{"compound": "Si (elemental silicon)", "space_group": "Ia-3", "system": "substitutional gallium atom, site fraction 1/64", "method": "r²SCAN", "substitution energy [eV]": 0.37}
{"compound": "α-divanadium pentoxide", "space_group": "Pmmn", "system": "vanadium-site tellurium, site fraction 1/8", "method": "r²SCAN", "remark": "doubtful", "substitution energy [eV]": 6.61}
{"compound": "Co2B (dicobalt boride)", "space_group": "I4/mcm", "system": "boron-site phosphorus, site fraction 1/8", "method": "SOGGA11", "remark": "doubtful: it includes the strain energy of another functional's geometry", "substitution energy [eV]": -0.12}
{"compound": "wurtzite indium mononitride", "space_group": "P6_3mc", "system": "indium-site arsenic, site fraction 1/24", "method": "r²SCAN+D4", "substitution energy [eV]": 2.08}
{"compound": "GaRh9W2", "space_group": "P4/mmm", "system": "tungsten-site tantalum, site fraction 1/8", "method": "r²SCAN", "substitution energy [eV]": -1.38}
{"compound": "GeS2 (germanium disulphide)", "space_group": "I-42d", "system": "germanium-site tungsten, site fraction 1/10", "method": "HSE", "remark": "doubtful: it includes the strain energy of another functional's geometry", "substitution energy [eV]": 1.08}
{"compound": "AlZn2Sr4Si5", "space_group": "P-6m2", "system": "zinc-site mercury, site fraction 1/6", "method": "PET-MAD-S 1.6 (machine-learned potential)", "remark": "doubtful: the cells may differ in a second way, such as a distortion that only some of them made, so their differences needn't come from the stated change", "substitution energy [eV]": 0.23}
{"compound": "Ga5Al3Sb8", "space_group": "Cm", "system": "Si substituting for Al (site 2 of 3), 1 in 6", "method": "HSE", "remark": "doubtful: it includes the strain energy of another functional's geometry", "substitution energy [eV]": 1.79}
{"compound": "L12 Co3Ta", "space_group": "Pm-3m", "system": "tantalum-site tin, site fraction 1/8", "method": "HSE", "substitution energy [eV]": 1.41}
{"compound": "NbTiCN", "space_group": "C2/m", "system": "titanium-site manganese (next to 5 C and 1 N), site fraction 1/12", "method": "HSE", "remark": "doubtful: it includes the strain energy of another functional's geometry", "substitution energy [eV]": 3.36}
{"compound": "AlPtMo3Nb3", "space_group": "R3", "system": "aluminum-site lead, site fraction 1/4", "method": "PET-MAD-S 1.6 (machine-learned potential)", "substitution energy [eV]": 1.80}
{"compound": "Ca5Ir3O12", "space_group": "P-62m", "system": "Se substituting for O (4-fold site), 1 in 24", "method": "DFT-LDA", "remark": "doubtful: it includes the strain energy of another functional's geometry", "substitution energy [eV]": 3.66}